First-principles data

## ScTi₂N₃ (No. 71)
BLYP results
remark: doubtful: it includes the strain energy of another functional's geometry
energy of mixing ΔE_mix (reference states: TiN and ScN, both in space group Fm3̄m): 9.289 meV atom⁻¹